crystal	symmetry	case	functional	result
Ti₃Zn₂N	P4₁32	-	r2SCAN	lattice constant a 6.811 Å
Li₅CrCl₈	Cmmm	-	r2SCAN	lattice constant a 7.209 Å; lattice constant b 10.11 Å; lattice constant c 7.190 Å
La₃AuGa₃Ge₂	P31m	gold-site cadmium, on 1 of 6 sublattice sites	r2SCAN	lattice constant a 7.425 Å; lattice constant c 4.413 Å; mean distance from the doped site to its 9 nearest neighbours 2.929 Å; change in volume per atom 0.490 %
NiSb2	Pa-3	-	r2SCAN	lattice constant a 6.273 Å
SrGa₂Te₄	Cccm	strontium-site lanthanum, x_La = 25%	r2SCAN	lattice constant a 6.787 Å; lattice constant b 11.69 Å; lattice constant c 11.75 Å; mean distance from the doped site to its 8 nearest neighbours 3.407 Å; change in volume per atom -1.404 %
LaYAgCu	P4mm	-	r2SCAN	lattice constant a 3.604 Å; lattice constant c 7.394 Å; density 6.903 g/cm³; mean distance to the nearest neighbour 3.062 Å; shortest distance between two atoms 2.976 Å
Sc2Nb3Ge3	Amm2	-	r2SCAN	lattice constant a 5.412 Å; lattice constant b 13.65 Å; lattice constant c 7.784 Å
Ta₃B₂	P4/mbm	tantalum-site zirconium (12-fold site), on 1 of 24 sublattice sites	r2SCAN	lattice constant a 6.197 Å; lattice constant c 3.293 Å; mean distance from the doped site to its 12 nearest neighbours 2.742 Å; change in volume per atom 0.673 %
Y₂ZrInC	P4/mmm	indium-site zinc, on 1 of 6 sublattice sites	r2SCAN	lattice constant a 4.873 Å; lattice constant c 4.618 Å; mean distance from the doped site to its 12 nearest neighbours 3.360 Å; change in volume per atom -0.421 %
2H-WTe₂	-	tungsten-site zinc, on 1 of 8 sublattice sites	r2SCAN+rVV10	lattice constant a 3.569 Å; lattice constant c 14.21 Å; mean distance from the doped site to its 6 nearest neighbours 2.815 Å; change in volume per atom 1.779 %
Zr₂Si	P31m	silicon-site tin (site 1 of 2), on 1 of 9 sublattice sites	r2SCAN	lattice constant a 7.417 Å; lattice constant c 3.821 Å; mean distance from the doped site to its 9 nearest neighbours 2.880 Å; change in volume per atom 1.995 %
Y₂FeZnC	P4/mmm	iron-site cobalt, on 1 of 6 sublattice sites	r2SCAN	lattice constant a 4.962 Å; lattice constant c 3.627 Å; mean distance from the doped site to its 2 nearest neighbours 1.815 Å; change in volume per atom 0.014 %
GeSi12C3	Cm	-	PBEsol	lattice constant a 24.08 Å; lattice constant b 3.484 Å; lattice constant c 6.254 Å
Pt₂Au₂Cu₃	P1̄	gold-site indium, on 1 of 8 sublattice sites	r2SCAN	lattice constant a 2.802 Å; lattice constant b 6.048 Å; lattice constant c 6.684 Å; mean distance from the doped site to its 12 nearest neighbours 2.773 Å; change in volume per atom 0.552 %
Ga₂Al₄As₃Sb₃	P3m1	-	r2SCAN	lattice constant a 4.194 Å; lattice constant c 20.55 Å
Ti₄C₃N	Pm3̄m	nitrogen-site sulfur, on 1 of 4 sublattice sites	r2SCAN	lattice constant a 4.355 Å; mean distance from the doped site to its 6 nearest neighbours 2.327 Å; change in volume per atom 3.419 %
Zr₃CuN	Cmcm	-	r2SCAN	lattice constant a 3.332 Å; lattice constant b 11.22 Å; lattice constant c 8.861 Å; density 7.042 g/cm³; mean distance to the nearest neighbour 2.362 Å; mean distance from N to its 6 nearest neighbours 2.274 Å
RbLi₂YCl₆	R3̄	-	PBEsol	lattice constant a 6.489 Å; lattice constant c 23.37 Å
CsK₂InCl₆	R3	-	HSE06	lattice constant a 7.748 Å; lattice constant c 20.35 Å
WMoSSe₃	Pmc2₁	-	HSE06+D3	lattice constant a 3.234 Å; lattice constant b 5.596 Å; lattice constant c 13.01 Å; density 7.743 g/cm³; mean distance to the nearest neighbour 2.446 Å; mean spacing of the layers 6.503 Å
Zn8S3Se2Te3	Pm	P substituting for S (site 2 of 3), 1 in 6	r2SCAN	lattice constant a 7.068 Å; lattice constant b 4.005 Å; lattice constant c 13.51 Å; mean distance from the doped site to its 4 nearest neighbours 2.302 Å; change in volume per atom -0.036 %
alpha-MoB₂	-	molybdenum-site tantalum, on 1 of 8 sublattice sites	r2SCAN	lattice constant a 3.027 Å; lattice constant c 3.331 Å; mean distance from the doped site to its 12 nearest neighbours 2.419 Å; change in volume per atom 0.627 %
YAgS₂	P3m1	-	r2SCAN	lattice constant a 4.033 Å; lattice constant c 6.634 Å
Sc₃GaO	-	(110) thin film, approximately 13 Å thick, indexed in the unit cell of the ordered structure	PBEsol	lattice constant a 5.858 Å; lattice constant b 8.697 Å; mean distance to the nearest neighbour 2.291 Å; height between the outermost atoms 11.63 Å